Computed values

Tl₂Si₂O₇ (C2/m) | G0W0 from r2SCAN (with r2SCAN's spin-orbit coupling added) | calculated least direct gap by G0W0 with spin-orbit coupling: 3.73 eV | calculated excess of the least direct gap over the band gap by G0W0 with spin-orbit coupling: 0.58 eV
double perovskite Sr₂NdBiO₆ | r2SCAN (remark: 4f moments left out) | net magnetic moment: 0.00 μB/atom
Fe₆CoGe (P4/mmm), (113) face | r2SCAN | surface energy: 2.20 J/m2
WReCo₂B₂ (Pmn2₁) | r2SCAN | volume: 9.9 Å³/atom
Ti₈Mn₂Fe₃Ir₃Pb₂ (I4/mmm) | r2SCAN | volume: 16.5 Å³/atom
Ca₂NiCu₂ (Cmcm), (010) face, NSP calculation | r2SCAN | surface energy: 0.51 J/m2
MoAs₂₃Te₁₂Se₂₄ (Pm) | vdW-DF-cx | formation energy: -0.09 eV/atom
PbCd₄Al₁₂S₂₁ (Fmm2) | r2SCAN | bulk modulus: 36 GPa
Ba25PbF54 (Imm2) | r2SCAN | volume: 19.9 Å³/atom
BaCuInS3 (Cm) | r2SCAN+rVV10 | bulk modulus: 53 GPa
Ni₆Cu₃Ga₂Si (I4/mmm) | r2SCAN | volume: 11.1 Å³/atom
Al₃₁Sn₂Sb₁₅As₁₆ (P1) | HSEsol | calculated band gap: 1.37 eV
Mg₃Zn₃Te₃Se₂S (P3m1) | HSE06 | formation energy: -1.02 eV/atom
CdAl₂SeS₃ (Pnma) | HSE06+D3 | calculated band gap: 2.99 eV
Ru₂HfGa (R3̄m) | r2SCAN | volume: 15.2 Å³/atom
B₇AsO₁₂ (P1̄) | r2SCAN | shear modulus: 18 GPa | Young's modulus: 45 GPa
Cu₂AuZn₃ (Immm) | r2SCAN | density: 10.61 g/cm³ | energy above competing phases: 10 meV/atom | cohesive energy: 2.75 eV/atom | states at Fermi level: 0.25 per eV per atom
Ni6RuZn (Fm-3m) | r2SCAN | largest atomic moment: 1.44 μB | magnetisation: 0.68 T | size of the spin polarisation at Fermi level: 49 % | lead of parallel spins over the best other order: 37 meV per magnetic atom
Ni₃Ge₂Si (P2₁/c) | PBEsol | net magnetic moment: 0.00 μB/atom
CaGaTaO₅ (C2/c), (001) face, against: SiC | band alignment (HSE06, as a correction to r2SCAN) (remark: about 0.8 eV less on a face of like energy) | barrier for electrons from cubic SiC by HSE06: 1.97 eV
La₂Ti₂SiO₉ (C2/m) | HSE06 (remark: or more) | electron mass in HSE06, in the heaviest direction: 50 mₑ
ordered Ba₁.₅Sr₀.₅C₃ (P1̄), N(C) center | a hydrogen-like model (on r2SCAN+rVV10's band mass) (remark: a hydrogen-like estimate) | defect's deepest level, from the nearer band edge: 0.02 eV | dopant donor level below the conduction-band bottom: 0.02 eV
K2Ge2SiO7 (P21), (001) surface | r2SCAN | ionization energy: 3.95 eV
CoNi₂OsRhIr₂Pt₃ (P4mm) | PBEsol | bulk modulus: 295 GPa
RhPdAl₂ (Pmma), (001) face | r2SCAN | surface energy: 1.26 J/m2
Mo₄PdAu (P2/m) | r2SCAN | bulk modulus: 230 GPa
MoO3 (I23), (100) surface | r2SCAN | surface energy: 0.35 J/m2
ScTi₆TaN₈ (Fm3̄m), (100) face, slab: large | RPBE | adsorption energy of H by RPBE: -0.11 eV
HgZn₂S₃ (Fdd2) | derived from HSE06, and from the study of doping limits (r2SCAN, against HSE06's band edges) | span between the two doping limits: 2.09 eV
Gd2Cr3O12 (Pba2) | HSE06 | calculated least direct gap: 3.57 eV
Cu₁₂Zn₆Ge₅TeSe₂₄ (C2) | HSE06 | density: 5.45 g/cm³
BaSrTiO4 (Pnma), La on Sr's site | a hydrogen-like model (on r2SCAN's band mass) (remark: a hydrogen-like estimate) | defect's donor level, below the conduction-band bottom: 0.00 eV | defect's deepest level, from the nearer band edge: 0.00 eV